First-principles data

With binary-encounter-Bethe (BEB) theory on G0W0 levels//ωB97X-D3(BJ), we obtain for gaseous ZrCl3(Me-amd) (name: trichloro(N,N'-dimethylacetamidinato)zirconium) (remark: not checked against measurements) a total electron ionization cross section at 10 eV of 0.134 Å², a total electron ionization cross section at 12 eV of 0.887 Å², a total electron ionization cross section at 15 eV of 4.53 Å², a total electron ionization cross section at 20 eV of 11.4 Å², a total electron ionization cross section at 30 eV of 20.8 Å² and a total electron ionization cross section at 50 eV of 28.4 Å².

With optB88-vdW//rev-vdW-DF2, we obtain for an adlayer of CuCp on Al/Cu-terminated η2-CuAl(001) (axes b < c < a) (in-plane cell area 1.23 nm²) (remark: not checked against measurements) an integral formation energy per adsorbate at 0.8 nm⁻², Cu(s)/CH4(g)/H2(g) references of 5.23 eV, an integral formation energy per adsorbate at 1.6 nm⁻², Cu(s)/CH4(g)/H2(g) references of 5.11 eV, an integral formation energy per adsorbate at 2.4 nm⁻², Cu(s)/CH4(g)/H2(g) references of 5.11 eV, an integral formation energy per adsorbate at 3.2 nm⁻², Cu(s)/CH4(g)/H2(g) references of 5.12 eV, an integral formation energy per adsorbate at 4.1 nm⁻², Cu(s)/CH4(g)/H2(g) references of 5.52 eV and an integral formation energy per adsorbate at 4.9 nm⁻², Cu(s)/CH4(g)/H2(g) references of 5.74 eV.

Calculations on the etch step (*CH2)(*O)2SiF + CH3F(g) → (*CH2)(*O)SiF2 + *OCH3 (CH3F breaking the Si-O back bond; CH2 in place of one of the site's O neighbours) on (101) surface of α-cristobalite SiO2 with a single-silanol density of 4.9 nm⁻² (simulation cell of 1.63 nm²) with transition-state theory on HSE06-D3(BJ)//r2SCAN+rVV10 (remark: r2SCAN+rVV10 missed its lab check on barriers; a lower path may exist) yield a base-10 logarithm of the reaction rate in s⁻¹ per unoccupied site, starting from the gaseous reactant at 1 Torr and 25 °C of -53.3, a base-10 logarithm of the reaction rate in s⁻¹ per unoccupied site, starting from the gaseous reactant at 1 Torr and 250 °C of -29.9, a base-10 logarithm of the reaction rate in s⁻¹ per unoccupied site, starting from the gaseous reactant at 1 Torr and 600 °C of -17.1, a log10(k/s⁻¹) for barrier crossing from the adsorbed state at 25 °C of -49.2, a log10(k/s⁻¹) for barrier crossing from the adsorbed state at 250 °C of -23.4 and a log10(k/s⁻¹) for barrier crossing from the adsorbed state at 600 °C of -9.6.

Calculations on antipolar o-HfO2 (Pbca) with 6.25% Y cation substitution compensated by 1.56% vacancies on the O sublattice (+2% biaxial strain relative to the polar phase's (111) plane, lowest-energy orientation for this phase, one Hf30Y2O63 SQS cell) with DFT-PBEsol (remark: not checked against measurements) yield an energy relative to the polar orthorhombic Pca2_1 film of -7.2 meV per formula unit.

With DFT-r2SCAN, we obtain for the 11 non-hydroxyl O atoms (those within 4 Å of the defect) at interstitial H (charge +1; as a hydroxyl; nearest metals Ga at 2.3 Å, Ga at 2.3 Å, Zn at 2.4 Å, Ga at 2.7 Å and Zn at 3.0 Å) in gallium zinc oxide (amorphous, 1 Ga per 1 Zn) (remark: not checked against measurements; a learned potential made the glass; includes a lasting rearrangement of the glass; without the cell's charged background, about 0.2 eV higher per unit of positive charge) an average initial-state O 1s BE shift vs. the same atoms in the defect-free cell of 0.06 eV.

Calculations on substitutional zinc on the indium site in bixbyite indium sesquioxide (space group Ia-3, No. 206) (C2-symmetric In site, neutral, 1 unpaired electron, 1×10²⁰ defects cm⁻³) with HSE06 (partly with r2SCAN force constants) + T-matrix and Boltzmann transport (remark: the same calculation in r2SCAN missed its lab check; leaves out scattering by the defect's spin or reorientation; the change in the bonds probably reaches beyond the atoms calculated) yield an avg. phonon-defect relaxation rate 1/τ_def (f = 0.5 THz) of 0.14 ns⁻¹, an avg. phonon-defect relaxation rate 1/τ_def (f = 1 THz) of 2.2 ns⁻¹, an avg. phonon-defect relaxation rate 1/τ_def (f = 1.5 THz) of 11 ns⁻¹, an avg. phonon-defect relaxation rate 1/τ_def (f = 2 THz) of 31 ns⁻¹, an avg. phonon-defect relaxation rate 1/τ_def (f = 3 THz) of 84 ns⁻¹ and an avg. phonon-defect relaxation rate 1/τ_def (f = 4 THz) of 59 ns⁻¹.

Calculations on interstitial H near the interface of SiO2 on relaxed Si0.25Ge0.75(001) (8.6 Å into the Si0.25Ge0.75 from interface 1, bonded to 1 Ge + 1 Si at charge +1, bonded to 1 Si at charge -1) with TASK (remark: one site in one model; the same calculation in HSE06 missed its lab check) yield an Et − Ev (+1/-1), Si0.25Ge0.75 of 0.24 eV.

Calculations on C on Ga's site with added H near the interface of Al2O3 on GaN(0001) (Al2O3/GaN interface 1, gallium-polar (0001) orientation of the GaN, 1.3 Å into the GaN) with DFT-r2SCAN (remark: one site in one model; the passivant doesn't stay bonded at the defect; its depth differs with its charge; this method missed its lab check) yield an O-H bond length, charge state +2 of 0.971 Å, a harmonic O–H stretching wavenumber in charge state +2 of 3681 cm⁻¹, an anharmonically corrected O-H stretching frequency, q = +2 of 3506 cm⁻¹, a harmonic O-D bond-stretching wavenumber, charge state q = +2 of 2680 cm⁻¹ and an anharmonic O-D LVM wavenumber, q = +2 of 2586 cm⁻¹.

With r2SCAN+rVV10//rev-vdW-DF2, we obtain for CH3CH2CH2 adsorbed on the Al/Ru-terminated RuAl(110) surface (remark: the same calculation in rev-vdW-DF2 missed its lab check; the slab's lower magnetic state isn't used) an E_f (vs. CH4(g), H2(g)) of 1.32 eV.

With DFT-r2SCAN, we obtain for an O atom (bonded to 1 Ga and 3 Zn; 2.93 Å from the defect) at interstitial H (charge -1; as H on metal; nearest metals Ga at 1.6 Å, Ga at 2.4 Å, Zn at 3.0 Å, Zn at 3.2 Å and Zn at 3.3 Å) in gallium zinc oxide (amorphous, 1 Ga per 2 Zn) (remark: not checked against measurements; a learned potential made the glass; usually not the lowest form at this charge; includes a lasting rearrangement of the glass; without the cell's charged background, about 0.2 eV higher per unit of positive charge; with the core hole its sign may differ) an O 1s binding energy shift without final-state effects, relative to the O average in the defect-free film of -0.01 eV and an O 1s binding energy shift in the initial-state approximation, relative to the same atom without the defect of 0.13 eV.

Calculations on V_O near the m-ZrO2(001)/a-SiO2 interface (site in the amorphous SiO2 film, 4.6 Å off interface 2, CN = 2 (Si)) with DFT-r2SCAN (remark: one site in one model; not converged with the cell's size; the same calculation in HSE06 missed its lab check) yield a defect level (+2/0) measured from the valence band edge of monoclinic ZrO2 of 1.50 eV.

Calculations on the conversion of [Si(OH)3(SiH2BH3)]⁻ and H2O to [SiH3(BH3)]⁻ and Si(OH)4 in water (1 M undissociated species in pure water, implicit solvent only) with DLPNO-CCSD(T)/CBS//B3LYP-D4 plus ωB97M-V/SMD solvation (remark: checked against only a few measurements) yield a free energy of reaction ΔGr (T = 25 °C) of -121.9 kJ mol⁻¹.

With r2SCAN+rVV10, we obtain for Er-doped polar orthorhombic Hf0.5Zr0.5O2 (Pca2₁) with Er on 6.25% of cation sites and charge-compensating vacancies on 1.56% of O sites ((001)-oriented film at -2% epitaxial strain, biaxial, one Hf15Zr15Er2O63 special quasirandom structure, uniform switching through the Pbcm phase, oxygen ions passing through the cation planes) (remark: 4f levels left out) an average volume per cation in the transition-state structure of 32.65 Å^3 and a calculated VBM–CBM gap (at the transition state) of 3.55 eV.

Calculations on Si self-diffusion along the Σ3 (112)[1-10] symmetric tilt grain boundary in diamond-cubic Si (charge state 0) with DFT-PBEsol (remark: not checked against measurements; a filled level lies in the conduction band, so the defect's own charge may not be the cell's) yield a Si SIA migration energy along [11-1] of 1.11 eV.

With optB88-vdW//rev-vdW-DF2, we obtain for the reaction SiH3CH3* → CH3* + SiH3* on Si-terminated PtSi(011) (axes b < a < c) precovered with 6.3 Cl per nm² (in-plane cell area 1.58 nm²) (remark: the same calculation in rev-vdW-DF2 missed its lab check on clean surfaces' barriers; only an estimate, as no saddle converged) an apparent activation energy relative to the gas-phase reactant of 1.89 eV.

Calculations on the reaction Zn(C2H5)2(g) → ZnC2H5* + C2H5* (dissociative adsorption; ZnC2H5 goes to the As atom and C2H5 to the Ga atom) at two top atoms that face each other across a trough (bare Ga and bare As) on clean GaAs(110) surface (A = 1.35 nm² per surface cell) with ωB97M-V//r2SCAN+rVV10 (remark: r2SCAN+rVV10 missed its lab check on barriers) yield an activation barrier relative to the adsorbed state of 0.12 eV, a saddle-point energy relative to the separated reactants of -0.86 eV, a reverse activation barrier Ea(rev) of 0.25 eV and an overall reaction barrier, maximum energy rise from any state to a subsequent state of 0.12 eV.

With DFT-r2SCAN, we obtain for O-vacancy defect near the interface between GeO2 and Ge(001) (2.1 Å into the amorphous GeO2 from interface 1, total charge 0, reaction: Ge-Ge + HF → Ge-F + H-Ge) (remark: one path at one site in one model; not checked against measurements) an energy at the top of the minimum-energy path relative to the unreacted neutral site and isolated HF of 1.76 eV and a final-state energy relative to the isolated neutral site and gas-phase HF of 0.17 eV.

With ωB97M-V/SMD//B3LYP-D4 with 12 explicit outer waters, we obtain for the aqueous equilibrium [Zr(OH)2(H2O)6]²⁺ + C4H6O5 ⇌ [Zr(C4H4O5)(H2O)5]²⁺ + 3 H2O (ligand, in any protonation state: L-malate) (remark: not checked against measurements, and ωB97M-V/SMD's mean absolute error on binding constants is 2.5 log units) a logarithm of the equilibrium constant (log_10 K) at 25 °C of 5.9 and a ΔG°_rxn(25 °C) of -33.8 kJ mol⁻¹.

With HISS, we obtain for an O vacancy in amorphous In-La oxide (In:La = 5:1) (Fermi level at the conduction band minimum, against ½O2) (remark: a learned potential made the glass; not checked against measurements; some of its traps are shallow in r2SCAN, and may ionise in a larger cell; at some sites another trap is over 1 eV lower) a site-to-site standard deviation of the formation energy in charge state 0 of 0.86 eV.

With DFT-HSE06, we obtain for substitutional platinum on the lead site in tetragonal lead titanium oxide (space group P4mm, No. 99) a nearest-neighbour distance dNN of Pt (neighbour: O), charge +4 of 1.90 Å, a platinum displacement from the lattice site in the +4 charge state of 1.18 Å, a nearest-neighbour distance dNN of Pt (neighbour: O), charge +1 of 1.91 Å, a platinum displacement from the lattice site in the +1 charge state of 1.31 Å, a nearest-neighbour distance dNN of Pt (neighbour: O), charge 0 of 2.00 Å and a platinum displacement from the lattice site in the 0 charge state of 1.46 Å.

With TASK on r2SCAN geometries, we obtain for MgZnO2 (space group 26, Pmc2₁) with an Ce concentration of 6.6×10²⁰ cm⁻³ on Mg sites (3.12% of them) (ordered alloy, neutral dopants in a periodic supercell, undoped r2SCAN lattice parameters, without SOC) (remark: not checked against measurements) an atom-projected weight of Ce at the conduction band edge EC of 3.9 % and a CB edge exchange splitting (minority spin minus majority spin) of 0.027 eV.

With r2SCAN+rVV10//rev-vdW-DF2, we obtain for HCOOH* → COOH* + H* on Mo(321) precovered with 9.0 CO/nm² (in-plane cell area 1.11 nm²) (remark: not checked against measurements; the surface itself rearranges; the layer rearranges into a higher form than its reference, and a lower one may exist; the layer has a lower arrangement that the search missed; the search may have missed a lower arrangement of the layer) a surface reaction energy ΔE, each adsorbate in its own cell of -0.33 eV.

Calculations on SiMe3(NMe2) adsorbed on β-Si3N4(0001) with 6.0 Si-H and 6.0 NH per nm² (molecular adsorption, coverage 0.67 nm⁻²) with HSE06-D3//r2SCAN+rVV10 (remark: not checked against measurements) yield an E_ads (negative for stable adsorption) of -0.69 eV.

With ωB97X-D3(BJ), we obtain for the gas-phase abstraction pathway from TaI5 + SiH3 to TaI4 + SiH3I a reaction entropy ΔSr (298 K, 1 bar) of 12.1 J/(mol K).

With DD-PBE0 + transition-state theory with r2SCAN prefactors, we obtain for O_i in a-In-Zn-O (In:Zn = 1:3) (mean value over the sites) (remark: a learned potential made the glass; not checked against measurements; it may sooner change its charge at most sites; a lower hop is often missed) a log10 of the O-O bond-switching rate per second to another O pair over the lowest barrier, charge 0, T = 100 °C of -6.5, a log10 of the O-O bond-switching rate per second to another O pair over the lowest barrier, charge 0, T = 250 °C of -0.9 and a log10 of the O-O bond-switching rate per second to another O pair over the lowest barrier, charge 0, T = 400 °C of 2.3.

Calculations on the reaction Sc(Me-amd)Cp2* → Sc(cyclo[CCHCHCHCH])(Me-amd)(Cp)* + H* on Al/Sc-terminated Al3Sc(111) precovered with 15.3 Al per nm² (2.03 nm² cell, Me-amd: N,N'-dimethylacetamidinate) with RPBE//rev-vdW-DF2 (remark: the surface itself rearranges; the layer rearranges into a higher form than its reference, and a lower one may exist; the barrier may be too low, as DFT didn't follow the whole path; only an estimate, as no saddle converged) yield an apparent activation energy relative to the gas-phase reactant of 1.43 eV.

With r2SCAN ΔSCF on r2SCAN+rVV10 geometries, we obtain for a C atom (in C9H24N3Ti; bonded to 3 H and C; one of 3 alike) of the adsorbed product of the step O-H* + Ti(NEtMe)4 → O-Ti(NEtMe)3* + HNEtMe on hydroxylated anatase TiO2(001), with 4.7 terminal OH per nm² (coverage 0.78 per nm²) (remark: its lab check passed, but had no case like this; the real surface's full reconstruction is left out; the product may have lower forms) a BE(C 1s) relative to E_vac of the surface prior to adsorption (single-line experimental calibration) of 289.80 eV.

Calculations on the reaction Na-O + H2 → Na-H + H-O of one molecule with one Na-O bond in Na2Si2O5 in non-crystalline form (on average for 2 bonds taken as representative) with rev-vdW-DF2 on r2SCAN+rVV10 geometries (remark: the same calculation in r2SCAN+rVV10 missed its lab check on reaction energies; a learned potential made the glass; the search is unsure in glasses with a metal; many such bonds gave no path; at some sites the attacked bond doesn't fully break; at some sites it includes a lasting rearrangement of the glass) yield an energy of the product minus that of the free molecule plus the empty glass of 1.61 eV.

With DFT-PBEsol, we obtain for cubic rocksalt (B1) GaN with beryllium and tin substituting 4.17% and 4.17% of the cations, respectively (relaxed lattice parameters and positions (zero stress), one Ga44Be2Sn2N48 SQS, no configurational averaging) (remark: the same calculation in r2SCAN+rVV10 missed its lab check) a total energy difference with respect to the wurtzite phase of 825.4 meV per formula unit.

With rev-vdW-DF2, we obtain for the reaction Ru(cymene)(tmm)* → Ru(cyclo[C(CH(CH3)2)CHCHC(CH2)CHCH])(tmm)* + H* on Ru(0001) precovered with 5.0 O per nm² (1.59 nm² cell, cymene: p-cymene, tmm: trimethylenemethane) (remark: this method missed its lab check on clean surfaces' barriers) an intrinsic activation energy of the surface step, from the adsorbed reactant of 0.51 eV and a TS energy shift, covered minus clean surface, gas-referenced of 0.44 eV.

With PBEsol ΔSCF on r2SCAN geometries, we obtain for an oxygen monovacancy paired with substitutional niobium on the hafnium site in baddeleyite-type hafnium dioxide (charge +1, on the O site with 4 Hf at 2.14 to 2.25 Å, atom: Hf with 6 O at 2.04 to 2.20 Å, 2.2 Å from the defect) (remark: such values missed their lab check, which had only other elements; the frozen core may make Hf's shifts 10 to 20% too large) a Hf 4f core-level binding energy shift from the defect-free crystal of -0.18 eV.

Calculations on one impact of a neutral 25 eV Ar atom on clean Al(100) (0 K slab, normal-incidence trajectory whose line lies 1.06 Å and 1.96 Å from two Al atoms at the top, taken at the projectile's force maximum) with r2SCAN+rVV10 on r2SCAN geometries (remark: not checked against measurements; one trajectory, not a mean) yield a potential energy relative to the slab at rest and the projectile at infinity of 8.75 eV.